## HgSiPH [P3m1]
MN15-L results
electron band mass: 0.22 m0

## Mg2ZnCdTe4 [I-4]
r²SCAN+D3(BJ) results
electron band mass: 0.16 m0

## K3NbS4 [I-43m]
AM05 results
electron band mass: 1.06 m0

## RbCdAs [P4/nmm]
r²SCAN results
electron band mass: 0.10 m0

## MgBe2Se3 [Cc]
optB86b-vdW results
electron band mass: 0.38 m0

## Cs3RbN6I2 [P4]
PBEsol results
remark: doubtful
electron band mass: 0.66 m0

## Cd2Be2STe3 [P3m1]
HSE06 results
electron band mass: 0.23 m0

## BeGa2Te3Se [P1]
r²SCAN results
remark: doubtful
electron band mass: 0.25 m0

## OsSb4 [C222_1]
LDA results
remark: doubtful: the gap is so narrow that the bands may be inverted
electron band mass: 0.44 m0

## Ca2SrSn2O7 [I4/mmm]
r²SCAN+D3(BJ) results
electron band mass: 0.36 m0

## Ba2SiSe5 [Cm]
LDA results
electron band mass: 0.79 m0

## K2CuIrH6 [P-3m1]
vdW-DF-cx results
electron band mass: 0.72 m0

## CsRbCa2Sb2 [P4mm]
BLYP results
electron band mass: 0.22 m0

## HfSnS4 [I-4]
PBEsol results
electron band mass: 0.62 m0

## BaSrZr2O6 [R3]
r²SCAN results
electron band mass: 0.53 m0

## CaAl2O4 [Fd-3m]
r²SCAN+D3(BJ) results
electron band mass: 0.38 m0

## Zn3PCl2I [Pm]
TASK results
electron band mass: 0.35 m0

## Zn6MgS6Se [R3m]
PBEsol results
electron band mass: 0.16 m0

## Sr2SnPbO6 [Cm]
vdW-DF results
electron band mass: 0.35 m0

## AuGaSSe [I2_12_12_1]
HSE06 results
electron band mass: 0.09 m0

## K5RbOTe2 [I4mm]
r²SCAN+D3(BJ)-ATM results
electron band mass: 0.34 m0

## BaSrNF [R3m]
PBEsol results
electron band mass: 0.34 m0

## Al7P4Sb3 [R3m]
r²SCAN results
electron band mass: 0.37 m0

## CsRbSrSe2O8 [R3m]
MS1 results
electron band mass: 0.54 m0